gaseous SiCl2(SH)⁺, singlet, cation of: dichloro(sulfanyl)silicon by ωB97X-D3(BJ) → net Hirshfeld charge on the Si atom 0.55 e, Hirshfeld charge per Cl atom 0.10 e, Hirshfeld partial charge of the hydrosulfido ligand 0.24 e
gaseous SiCl3(O2CH)⁺, doublet, cation of: trichloro(formato)silane by ωB97X-D3(BJ) → net Hirshfeld charge on the Si atom 0.48 e, least positive chlorine partial atomic charge (Hirshfeld) 0.03 e, highest net charge on an individual chlorine atom from Hirshfeld population analysis 0.15 e, Hirshfeld charge on the formato ligand 0.30 e, integrated spin density on the Si atom (Hirshfeld partitioning) 0.01, lowest Hirshfeld spin population (Nα − Nβ) on one Cl atom 0.00